{"compound": "CoGeTi", "space_group": "No. 186", "method": "MACE-MPA-0 (machine-learned potential)", "bulk modulus [GPa]": 161}
{"compound": "Hf6CdBi2", "space_group": "P-62m", "method": "DFT-PBEsol", "bulk modulus [GPa]": 115}
{"compound": "NbV4", "space_group": "No. 166", "method": "MACE-MPA-0 (machine-learned potential)", "bulk modulus [GPa]": 159}
{"compound": "AgHfZn2", "space_group": "No. 225", "method": "hybrid DFT (HSE06)", "bulk modulus [GPa]": 107}
{"compound": "FePt9Ti2", "space_group": "No. 123", "method": "PET-OMat-S (machine-learned potential)", "remark": "not the ground state", "bulk modulus [GPa]": 219}
{"compound": "CaMg5InGa", "space_group": "C2/c", "system": "on the lattice of CaMg5AlGa", "method": "DFT-PBEsol", "bulk modulus [GPa]": 44}
{"compound": "lead selenide (PbSe)", "space_group": "No. 186", "method": "r2SCAN+rVV10", "bulk modulus [GPa]": 24, "lab value": "PbSe (phase not stated): bulk modulus = 54.1 GPa (298 K, adiabatic)"}
{"compound": "AgAl2Co6", "space_group": "No. 69", "method": "PET-OMat-S (machine-learned potential)", "bulk modulus [GPa]": 157}
{"compound": "MgPt6Ta", "space_group": "No. 123", "method": "DFT (r2SCAN)", "bulk modulus [GPa]": 239}
{"compound": "Cu2S2SeSn", "space_group": "No. 9", "method": "PET-OMAD-S (machine-learned potential)", "bulk modulus [GPa]": 70}
{"compound": "InPd3Sc4", "space_group": "No. 166", "method": "PET-OMat-S (machine-learned potential)", "bulk modulus [GPa]": 96}
{"compound": "CdMoTi2", "space_group": "No. 123", "method": "PET-MAD-S 1.6 (machine-learned potential)", "bulk modulus [GPa]": 112}
{"compound": "Co2Nb3PtSi3", "space_group": "No. 156", "method": "SevenNet-l3i5 (machine-learned potential)", "bulk modulus [GPa]": 164}
{"compound": "Ta15Co", "space_group": "Cmmm", "method": "SevenNet-0 (machine-learned potential)", "bulk modulus [GPa]": 202}
{"compound": "BiY2FeO6", "space_group": "R3", "method": "DFT-PBEsol", "remark": "not the ground state", "bulk modulus [GPa]": 138}
{"compound": "Fe9Al2Ga", "space_group": "C2/m", "system": "C2/m order", "method": "MACE-MPA-0 (machine-learned potential)", "bulk modulus [GPa]": 171}
{"compound": "MnRh4Zr5", "space_group": "No. 123", "method": "PET-OMat-S (machine-learned potential)", "bulk modulus [GPa]": 160}
{"compound": "Li7Zn", "space_group": "No. 225", "method": "DFT (r2SCAN)", "bulk modulus [GPa]": 18}
{"compound": "Mo4W3", "space_group": "No. 139", "method": "DFT (r2SCAN)", "bulk modulus [GPa]": 292}
{"compound": "MgY", "space_group": "No. 221", "system": "keeping the MgLa lattice", "method": "MACE-MPA-0 (machine-learned potential)", "bulk modulus [GPa]": 28, "lab value": "unstrained MgY (Pm-3m): bulk modulus = 42 GPa (Voigt average from measured stiffnesses)"}
{"compound": "K2NaO4Sb", "space_group": "No. 82", "method": "DFT-PBEsol", "bulk modulus [GPa]": 30}
{"compound": "PdAu5Ag4", "space_group": "Cmmm", "method": "EAM (force field)", "bulk modulus [GPa]": 142}
{"compound": "strontium hexaboride (SrB6)", "space_group": "No. 221", "method": "DFT (r2SCAN)", "bulk modulus [GPa]": 153}
{"compound": "bismuth antimonate (BiSbO4)", "space_group": "No. 65", "method": "SG4", "bulk modulus [GPa]": 154}
{"compound": "Cs2F6Pd", "space_group": "No. 225", "system": "keeping the Fr2PdF6 lattice", "method": "DFT (r2SCAN)", "bulk modulus [GPa]": 13}
{"compound": "Cu3FeNi3", "space_group": "No. 107", "method": "PET-OMat-S (machine-learned potential)", "bulk modulus [GPa]": 165}
{"compound": "Pb4Po3Te", "space_group": "No. 221", "method": "HISS", "bulk modulus [GPa]": 43}
{"compound": "ZrPt2Ni", "space_group": "I4/mmm", "method": "PET-OMat-S (machine-learned potential)", "bulk modulus [GPa]": 208}
{"compound": "dimanganese nitride (Mn2N)", "space_group": "No. 162", "method": "DFT (r2SCAN)", "bulk modulus [GPa]": 213}
{"compound": "AlGa2N2P", "space_group": "No. 44", "method": "PET-MAD-S 1.6 (machine-learned potential)", "bulk modulus [GPa]": 142}
{"compound": "C3Nb4TaV", "space_group": "No. 8", "method": "SevenNet-0 (machine-learned potential)", "bulk modulus [GPa]": 209}
{"compound": "Fe4IrTi5", "space_group": "No. 123", "method": "DFT-PBEsol", "bulk modulus [GPa]": 214}